First-principles data

Task: estimate the derived from perturbation theory for the dielectric response (r2SCAN) result for NaNbBr3Cl5 (P1).
Answer: principal refractive index difference nz − ny (nx ≤ ny ≤ nz) 0.447

Q: What does derived from perturbation theory for the dielectric response (r2SCAN) give for NbS2ICl (P-1)?
A: The principal refractive index difference nz − ny (nx ≤ ny ≤ nz) is 0.214.

Q: What does derived from perturbation theory for the dielectric response (r2SCAN) give for LuSI (Pmmn)?
A: The principal refractive index difference nz − ny (nx ≤ ny ≤ nz) is 0.097.

Task: estimate the derived from perturbation theory for the dielectric response (r2SCAN) result for GaTeCl (Pnnm, #58).
Answer: principal refractive index difference nz − ny (nx ≤ ny ≤ nz) 0.211

Q: What does derived from perturbation theory for the dielectric response (r2SCAN) give for BiSeCl (C2/m)?
A: The principal refractive index difference nz − ny (nx ≤ ny ≤ nz) is 0.185.